benzaldehyde adsorbed on hydroxylated monoclinic HfO2(-111), with 2.3 terminal OH and 2.3 bridging OH per nm², coverage 0.76 per nm², intact
functional: HSE06-D3//r2SCAN+rVV10
remark: not checked against measurements
electronic adsorption energy ΔE_ads, exothermic negative: -1.48 eV

Si(OEt)4 adsorbed on α-cristobalite SiO2(101) with 2.4 OSiMe3 and 2.4 OH per nm², coverage 0.61 × 10¹⁴ cm⁻², molecular state
functional: HSE06-D3//r2SCAN+rVV10
remark: not checked against measurements; one of several forms of this termination
electronic adsorption energy ΔE_ads, exothermic negative: -0.88 eV